Simulation summary

Ti₂Ag₂Al in #139; GGA-PBEsol; net magnetization 0.00 μ_B/atom
LiBeSb in F-43m; DD-r2SCANH with spin-orbit coupling; theoretical band gap 1.40 eV